DFT results

Q: What does PET-OMat-S (machine-learned potential) give for a neutral K vacancy (site 2 of 2) in BiYK2S4 (P2/m, #10) (relative to the pure elements, supercell of 32 atoms)?
A: The formation enthalpy is 2.80 eV.

Q: What does DFT-r2SCAN give for a neutral Se interstitial in Cd5SSe4 (I-4) (30-atom cell)?
A: The max. displacement of host atoms is 1.226 Å.

Task: estimate the DFT-PBEsol result for the (110) surface of Al5Ni2RhRu2 (P4mm, #99) (6.3 Å slab).
Answer: surface energy γ 2.15 J/m²

Q: What does HSEsol give for a substitutional Ta impurity at the Y site in Ir3NbY2 (P63/mmc, #194) (1/12 substitution)?
A: The DOS near EF (about ±0.4 eV) is 0.530 states/eV per atom.

Q: What does DFT-r2SCAN give for a substitutional Mg impurity at the Na site in TlNaO2 (I41/amd, #141) (1/8 substitution)?
A: The substitution energy is -1.71 eV.

Task: estimate the DFT-PBEsol result for the (10-10) surface of PdAuIn2 (P-3m1) (3.6 Å film) (remark: doubtful).
Answer: workfunction 4.14 eV

Task: estimate the DFT (LDA) result for ZnCaSrN2 (I4mm, #107) (remark: doubtful).
Answer: electron effective mass m* 1.32 mₑ

Task: estimate the DFT-HSE06 result for a neutral Mo vacancy (site 2 of 2) in Mo4TaTi (Cmmm, #65) (36-atom supercell).
Answer: DOS near EF (about ±0.4 eV) 0.577 states/eV per atom